Simulation summary

compound & space group & system & method & remark & result \\
\hline
amorphous phase of In-Ga-Zn-O with 2:2:1 cation stoichiometry & - & Ga atom (bonded to 4 O; to 5 O without the defect; 3.85 Å from the defect) at interstitial H (charge +1; as a hydroxyl; nearest metals Ga at 2.3 Å, Ga at 2.4 Å, Ga at 2.6 Å, Zn at 2.7 Å and In at 2.7 Å) & r2SCAN & such values missed their lab check; a learned potential made the glass; the sign means little, as η is near 1 & nuclear quadrupole coupling constant C_Q of ⁷¹Ga 14.5 MHz; asymmetry η_Q of the quadrupole coupling tensor 0.93 \\
α-cristobalite SiO2(101) surface with a single-silanol density of 4.9 nm⁻² & - & reaction O-SiMe3* + [AlMe2(OiPr)]2 → O-Al2Me3(OiPr)2* + SiMe4 (inhibitor's displacement; following O-H* + SiMe3(NMe2) → O-SiMe3* + HNMe2; the grafted Si is bonded to one O of the surface), surface cell area 1.63 nm² & RPBE//r2SCAN+rVV10 & not checked against measurements & activation energy from the adsorbed state 2.95 eV; ΔE_TS with reactants at infinite separation as reference 3.45 eV; E_a,rev (from adsorbed products) 3.36 eV; maximum uphill energy along the full pathway through desorption, from any state to any later one 3.45 eV \\
isolated neutral Fe–Ge atom pair & - & Fe → Ge (at rest), vs. E_lab, classical scattering on the repulsive part of V(r), lowest state found & scalar-relativistic r2SCAN & not checked against measurements & S_n at 177 eV 312 eV Å²; S_n at 531 eV 585 eV Å²; S_n at 1769 eV 1020 eV Å²; S_n at 5307 eV 1550 eV Å² \\
the reaction Pt(MeCp)(CH2)(CH3)2* → Pt(MeCp)(CH3)2* + CH2* on Pt(111) & - & - & rev-vdW-DF2 & this method puts whole depositions too far uphill & Δ_rE for separately adsorbed species -0.48 eV \\
gas-phase dissociative ionization e⁻ + Se(SiMe3)2 → Se(SiMe3) + SiMe3⁺ + 2 e⁻ & - & - & B2GP-PLYP-D3(BJ)//ωB97X-D3(BJ) & not checked against measurements & thermodynamic threshold energy at 0 K 9.74 eV \\
dissociative electron attachment to gas-phase HfOBr2 yielding Br⁻ and HfOBr & - & - & B2GP-PLYP-D3(BJ)//ωB97X-D3(BJ) & not checked against measurements & thermodynamic threshold energy at 0 K 1.11 eV \\
AlHI2* dissociation to AlHI* + I* at the (111) surface of copper & - & - & r2SCAN+rVV10//rev-vdW-DF2 & this method puts whole depositions too far uphill; an adsorbate has partly split & Δ_rE for separately adsorbed species -0.04 eV \\
tetragonal platinum indium arsenide (Pt5InAs) & P4/mmm & r2SCAN-relaxed structure & r2SCAN + spin-orbit coupling & - & ballistic-limit conductance per cross-sectional area, current crossing the (001) plane 0.207 ×10¹⁵ S/m²; ballistic-limit conductance per cross-sectional area, current crossing the (100) plane 0.154 ×10¹⁵ S/m²; ballistic-limit conductance per cross-sectional area, current crossing the (110) plane 0.157 ×10¹⁵ S/m²; ballistic-limit conductance per cross-sectional area, current crossing the (101) plane 0.171 ×10¹⁵ S/m²; ballistic-limit conductance per cross-sectional area, current crossing the (111) plane 0.163 ×10¹⁵ S/m² \\
Al(CH3CH(CH2)CH3)Cl2 adsorbed on Al/Ir-terminated IrAl(110) & - & - & r2SCAN+rVV10//rev-vdW-DF2 & the same calculation in rev-vdW-DF2 missed its lab check & energy of adsorption (negative = exothermic) -2.39 eV; E_f (vs. Al(s), CH4(g), HCl(g), H2(g)) -1.75 eV \\
gallium nitride (GaN) & - & As_N, charge +1, spin 1/2, about C1 symmetry, nucleus: Ga with 4 N at 1.96 to 1.97 Å, 3.27 Å from the atom with the most spin & PBEsol on HSE06 geometries & - & Voronoi atomic spin population ρ 0.000 electrons \\
cubic O3Sc2 & - & S_O, μ_i = μ_i(pure element) for every species & HSE06 & not checked against measurements & energy of defect formation with the Fermi level at the gap centre 4.64 eV; most stable charge state with the Fermi level at midgap 0.00 e; formation energy at the VBM for charge state +4 -2.59 eV; formation energy at the VBM for charge state +2 0.57 eV; formation energy at the VBM for charge state 0 4.64 eV \\
wurtzite ZnO & P63mc & Cu on Zn's site next to a vacancy of O, charge +1, atom: Zn with 3 O at 1.89 to 1.90 Å, 2.4 Å from the defect & r2SCAN ΔSCF & such values missed their lab check, which had only other elements & ΔE_B(Zn 2p) relative to the perfect crystal 1.26 eV; initial-state contribution to the Zn 2p core-level shift relative to the perfect crystal 1.53 eV; ΔE_B(Zn 2p) due to final-state effects (vs. the pristine host) -0.27 eV \\
Si–N bond cleavage in Si(NH2)(OH)2-NH2 (silicon nitride cluster model) via acid hydrolysis with aqueous H3O⁺ & - & with 3 extra explicit water molecules and 1 M etchant, via an associative route & LC-ωPBE-D3(BJ)/SMD//B3LYP-D4 & this method missed its lab check & Gibbs free energy of the reactant complex relative to the separated reactants at 25 °C -16.7 kJ/mol; ΔG_TS1 relative to the sum of the isolated reactants (Si–O bond making, T = 25 °C) 4.0 kJ/mol; Gibbs free energy of the first intermediate (adduct) relative to the separated reactants at 25 °C -21.4 kJ/mol; free energy of intermediate 2 (an adduct) with respect to the isolated reactants at 25 °C -3.3 kJ/mol; G_rel of the 3rd intermediate (adduct, T = 25 °C, zero at isolated reactants) -73.6 kJ/mol; ΔG‡ of TS4 (Si–N bond scission) measured from the separated reactants at 25 °C -37.6 kJ/mol \\
monoclinic indium gallium zinc oxide (InGaZnO4) & P2/m & Ag_Ga, Ga and Zn ordered in rows, charge +1, spin 1/2, about Cs symmetry, nucleus: In with 6 O at 2.13 to 2.23 Å, 4.86 Å from the atom with the most spin, mean of 2 alike & PBEsol on HSE06 geometries & - & Voronoi atomic spin population ρ 0.000 electrons \\
C_i near the SiO2/4H-SiC interface, polar (0001) and (000-1) faces & - & 1.0 Å into the amorphous SiO2 from interface 1, the Si face, (0001), of 4H-SiC against SiO2, bonded to 1 H + 1 O + 1 Si at charge +2, bonded to 1 O + 3 Si at charge -2 & HSE06 & one site in one model; one charge is only metastable; the defect moves or rebonds away from this site; this method missed its lab check & ε(0/-2) − E_VBM, a-SiO2 6.24 eV; trap depth below the conduction band of amorphous SiO2, 0/-2 transition 1.23 eV \\
beta-N4Si3 & - & Sb_Si, overall spin moment 1 μB when the defect charge is 0, 0 μB when it is -1, metastable arrangement when it is 0 & r2SCAN & it has rearranged away from the named sites; one charge is never the lowest (negative U); such values missed their lab check & emission linewidth at 0 K for electron capture by the 0 charge state 0.65 eV \\